Q: What does GGA-PBE give for ZrTi3O8 (C222)?
A: The d_max from Zr to its first coordination shell is 2.129 Å.